Computed values

Compound & Symmetry & Case & Theory & Remark & Volume [Å³/atom] \\
\hline
rhombohedral Ti$_{2}$V$_{2}$C$_{3}$ (titanium vanadium carbide) & R3m & at 12 GPa & GGA-PBEsol & - & 9.9 \\
1T-HfS2 & P-3m1 & - & HSE06+D3 & - & 22.7 \\
trigonal ZrSn$_{2}$S$_{6}$ (zirconium tin sulfide) & P$\bar{3}$1c & - & HSE06+D3 & - & 23.7 \\
orthorhombic intermetallic Ti$_{5}$Co$_{6}$Cu & Immm & -3% uniaxial strain along [001] & HSE & - & 12.2 \\
tetragonal NaLaPb$_{2}$O$_{6}$ (sodium lanthanum lead oxide) & P4/mmm & - & r²SCAN & - & 15.0 \\
tetragonal Y$_{4}$TiP$_{5}$ (yttrium titanium phosphide) & I4/m & - & OFR2 & - & 20.8 \\
monoclinic C$_{5}$F$_{3}$BrOS & P2$_{1}$/c & - & r2SCAN+D3(BJ) & doubtful: it relaxed to a cell whose proportions differ from the given one's by over 8% & 15.8 \\
Ca2ZnSO6 & R-3 & - & HSE & - & 10.1 \\